vdW-DF-cx gives the (10-11) surface of HfCo2P2 (space group P-3m1) (13.9 Å film) a density of electronic states g(E) within roughly 0.2 eV on either side of the Fermi level of 0.900 states/eV per atom. DFT (r2SCAN) predicts that AlIrTh (space group P-62m) has a density of electronic states g(E) within roughly 0.2 eV on either side of the Fermi level of 0.534 states/eV per atom. DFT (r2SCAN) predicts that the (10-10) surface of Zr6Al2P (space group P-62m) (13.0 Å film) has a density of electronic states g(E) within roughly 0.2 eV on either side of the Fermi level of 0.910 states/eV per atom. DFT (r2SCAN) gives AuCu3Sn2Bi2 (space group P3m1) a density of electronic states g(E) within roughly 0.2 eV on either side of the Fermi level of 0.402 states/eV per atom. rev-vdW-DF2 gives SnCo₂Zr₂ (space group Cmmm) a density of electronic states g(E) within roughly 0.2 eV on either side of the Fermi level of 0.834 states/eV per atom. DFT (r2SCAN) predicts that CoW₂(101) (space group I4/mcm) (d_slab = 5.5 Å) has a density of electronic states g(E) within roughly 0.2 eV on either side of the Fermi level of 1.091 states/eV per atom. HSEsol gives a (110) thin film of MnMoV₂ (approximately 8 Å thick, with Hf on the outermost Mn sites) a density of electronic states g(E) within roughly 0.2 eV on either side of the Fermi level of 0.692 states/eV per atom. DFT (r2SCAN) gives a (100) thin film of V₄N₃ (approximately 8 Å thick, with Fe on the outermost V sites) (remark: doubtful) a density of electronic states g(E) within roughly 0.2 eV on either side of the Fermi level of 0.532 states/eV per atom, a near-EF spin polarization of -51.52 % and a largest atomic spin magnetic moment of 3.246 μ_B. DFT (r2SCAN) predicts that the (110) surface of VRh (space group P4/mmm) (3.8 Å film) has a density of electronic states g(E) within roughly 0.2 eV on either side of the Fermi level of 1.328 states/eV per atom. BEEF-vdW gives the (001) surface of ZrTiGe (space group I4/mmm) (22.3 Å film) a density of electronic states g(E) within roughly 0.2 eV on either side of the Fermi level of 1.085 states/eV per atom. DFT (r2SCAN) gives rutile vanadium dioxide(101) (d_slab = 4.8 Å) a density of electronic states g(E) within roughly 0.2 eV on either side of the Fermi level of 0.222 states/eV per atom, a near-EF spin polarization of 100 % and a largest atomic spin magnetic moment of 0.898 μ_B. DFT (r2SCAN) gives AgNiPt₂(110) (space group P4/mmm) (d_slab = 3.9 Å) a density of electronic states g(E) within roughly 0.2 eV on either side of the Fermi level of 0.967 states/eV per atom, a near-EF spin polarization of -58.66 % and a largest atomic spin magnetic moment of 1.196 μ_B. r2SCAN+SOC predicts that MoTaAs₂(10-10) (space group P-3m1) (d_slab = 11.5 Å) has a density of electronic states g(E) within roughly 0.2 eV on either side of the Fermi level of 0.516 states/eV per atom. DFT (LDA) gives Cu₄Y(001) (space group I4/mmm) (d_slab = 4.4 Å) (remark: doubtful) a density of electronic states g(E) within roughly 0.2 eV on either side of the Fermi level of 0.579 states/eV per atom. HSE03 gives Pd₂Nb(010) (space group Immm) (d_slab = 5.9 Å) a density of electronic states g(E) within roughly 0.2 eV on either side of the Fermi level of 0.824 states/eV per atom. hybrid DFT (HSE06) predicts that Ag₂LaSi₂(100) (space group I4/mmm) (d_slab = 6.4 Å) (remark: doubtful) has a density of electronic states g(E) within roughly 0.2 eV on either side of the Fermi level of 0.332 states/eV per atom. SG4 gives Zn₆RuCa₂(0001) (space group P-3m1) (d_slab = 11.6 Å) a density of electronic states g(E) within roughly 0.2 eV on either side of the Fermi level of 0.495 states/eV per atom. BEEF-vdW gives Sn₄Zn₂Sr₃(110) (space group C2/m) (d_slab = 8.7 Å) a density of electronic states g(E) within roughly 0.2 eV on either side of the Fermi level of 0.492 states/eV per atom. r2SCAN+D3(BJ)-ATM gives Pt₂SrGe(11-20) (space group P6₃/mmc) (d_slab = 10.8 Å) (remark: doubtful) a density of electronic states g(E) within roughly 0.2 eV on either side of the Fermi level of 0.379 states/eV per atom. DFT (LDA) predicts that the (010) surface of Ca2GaAl2 (space group C2/m) (8.9 Å film) has a density of electronic states g(E) within roughly 0.2 eV on either side of the Fermi level of 0.634 states/eV per atom. r2SCAN+SOC predicts that the (010) surface of Ta3V2Mo3 (space group Immm) (11.2 Å film) has a density of electronic states g(E) within roughly 0.2 eV on either side of the Fermi level of 0.913 states/eV per atom. TASK predicts that PtY₂Si (space group Amm2) has a density of electronic states g(E) within roughly 0.2 eV on either side of the Fermi level of 0.505 states/eV per atom and a Fermi velocity averaged over the Fermi surface of 3.641 10⁵ m/s. DFT (PBEsol) predicts that ordered Sn₀.₂₅Si₀.₂₅Ge₀.₅ (space group P-3m1) has a density of electronic states g(E) within roughly 0.2 eV on either side of the Fermi level of 0.052 states/eV per atom. DFT (r2SCAN) gives MoPt2-type Pt₂W(010) (d_slab = 9.9 Å) a density of electronic states g(E) within roughly 0.2 eV on either side of the Fermi level of 0.754 states/eV per atom. r2SCAN+SOC predicts that the (110) surface of Ba3Zn4Ge2 (space group C2/m) (8.2 Å film) has a density of electronic states g(E) within roughly 0.2 eV on either side of the Fermi level of 0.592 states/eV per atom. DFT (PBEsol) gives La₄SrTe₅(100) (space group I4/mmm) (d_slab = 4.5 Å) a density of electronic states g(E) within roughly 0.2 eV on either side of the Fermi level of 1.337 states/eV per atom. MVS gives Mg5Sc3 (space group I4/mmm) a density of electronic states g(E) within roughly 0.2 eV on either side of the Fermi level of 0.730 states/eV per atom. DFT (PBEsol) gives Co₂La₃Ge₄(010) (space group C2/m) (d_slab = 6.2 Å) a density of electronic states g(E) within roughly 0.2 eV on either side of the Fermi level of 0.838 states/eV per atom. DFT (LDA) predicts that MgZn2-type Mg₂Ba(10-10) (d_slab = 17.0 Å) has a density of electronic states g(E) within roughly 0.2 eV on either side of the Fermi level of 0.832 states/eV per atom. hybrid DFT (HSE06) gives Rh₂TaHf₃(110) (space group P4/mmm) (d_slab = 9.2 Å) a density of electronic states g(E) within roughly 0.2 eV on either side of the Fermi level of 0.447 states/eV per atom. PBEsol+SOC predicts that CrTa₂S₆ (space group C2/m) has a density of electronic states g(E) within roughly 0.2 eV on either side of the Fermi level of 0.315 states/eV per atom, a largest atomic spin magnetic moment of 2.441 μ_B and a magnitude of the largest atomic orbital magnetic moment of 0.017 μ_B. DFT (LDA) gives AlZn₂CaSi(010) (space group Imm2) (d_slab = 12.3 Å) (remark: doubtful) a density of electronic states g(E) within roughly 0.2 eV on either side of the Fermi level of 0.336 states/eV per atom.